compound; symmetry; system; method; remark; result
Ru₁₆SiGe; C2/m, #12; -; SOGGA; doubtful: it includes the strain energy of another functional's geometry; alloy formation enthalpy from the I4/mmm parent compounds Ru₈Ge and Ru₈Si 0.498 meV atom⁻¹
ScGaO3; C2/c; -; PBEsol; -; "transverse wave speed cT in a polycrystalline solid 3.737 km/s; Debye temperature ΘD from the average sound velocity 549.2 K"
SnGe2Si3N8; Imm2; neutral N vacancy (next to 2 Ge and 2 Si), 28-atom cell; PBEsol; -; computed E_LUMO − E_HOMO 0.000 eV
Bi₂Sc₃ZrLa₄Sb₂; C2, #5; -; PET-OMat-S (machine-learned potential); doubtful: the cell and its end members may not have kept one structure; alloy formation enthalpy from the I4mm parent compounds La₂Sc₂BiSb and La₂Zr₂BiSb 9.339 meV atom⁻¹
Al₅PtNiCo₂Ru; Amm2, #38; -; HSE06; -; computed Eg 0.00 eV
FeCoNi intermetallic; -; thin film exposing the (001) face, about 11 Å thick, orientation given in the ordered crystal's axes, with manganese in place of the outermost iron; HSE06; doubtful; spin polarisation near the Fermi level -35.54 %
BaPb₃ intermetallic; -; thin film exposing the (0001) face, about 14 Å thick, with antimony in place of the outermost lead; r²SCAN+rVV10; -; DOS near EF (about ±0.2 eV) 0.577 states/eV per atom
MnAu2Zn; Fm-3m; (110) surface, 8.9 Å film; r²SCAN+rVV10; -; work function 4.64 eV
NiCoIr₂Al₃Sc; Cm, #8; -; PBEsol; -; "DOS near EF (about ±0.4 eV) 0.412 states/eV per atom; alloy formation enthalpy from the R-3m parent compounds Sc₄Ir₂CoNi and Al₄Ir₂CoNi 1.306 meV atom⁻¹"
MgCd₃Te₄ (magnesium cadmium telluride); Amm2, #38; tellurium-site sulfur (next to 2 Cd and 2 Mg), sublattice concentration 1/16; DD-RSH-CAM; -; "computed width of the largest electronic gap close to EF 2.123 eV; computed E_LUMO − E_HOMO 2.123 eV"
Ni2V2O7; C2/c; -; AM05; "not the ground state; doubtful: the gap is so narrow that the bands may be crossed or inverted"; computed Eg 0.02 eV
TiNbWN3; P3m1; neutral N vacancy (next to 3 Nb and 3 Ti), 24-atom cell, from the pure elements; HSE06; doubtful: it includes the strain energy of another functional's geometry; formation energy 4.49 eV